DFT results

HSE06@PBE run on rock-salt PbSe (Fm-3m), (110) surface, 8.7 Å film finished: ionization energy = 4.91 eV
HSE run on Ga2AlAs2Sb(010) surface (Cm, monoclinic), 4.2 Å film finished: ionization energy = 5.65 eV
GGA-PBEsol run on w-BN (P63mc), (11-20) surface, 3.8 Å film finished: ionization energy = 6.25 eV
DFT-LDA run on InSb, (110) surface slab, about 9 Å thick, with As for the outermost Sb finished: ionization energy = 4.93 eV
GGA-PBE run on BaTeS2(100) surface (P-42_1m, tetragonal), 14.4 Å film finished: ionization energy = 5.20 eV
GGA-PBE run on SnPbSTe(010) surface (Cm, monoclinic), 8.8 Å film finished: ionization energy = 4.57 eV
PBE+D3(BJ) run on ZrPI (P3m1, trigonal), 2D sheet, 1 layer (remark: doubtful) finished: ionization energy = 6.41 eV
GGA-PBE run on ordered In0.5Ga0.5N(11-20) surface (R3m, rhombohedral), 10.2 Å film finished: ionization energy = 5.28 eV